compound, symmetry, method, formation energy per atom [eV/atom]
tetragonal ZrMoSi, "I4/mmm, tetragonal", r2SCAN+rVV10, -0.69
cubic MgSn, "Pm-3m, cubic", DFT-PBEsol, -0.13